Calculated properties

[r2SCAN] O dangling bond (backed by one Si) near the interface of SiO2 on the polar faces of 4H-SiC, 3.3 Å into the amorphous SiO2 from interface 1, the Si face, (0001), of 4H-SiC against SiO2, total charge +1, reaction: among the atoms of O-H + H on an anion, a step that breaks Si-C, O-H and O-H and forms C-H and O-H (remark: one path at one site in one model; an end point may not be fully relaxed; the same calculation in HSE06 missed its lab check): IS energy w.r.t. neutral DB + H2(g) + h⁺ at E_VBM(4H-SiC) = -3.89 eV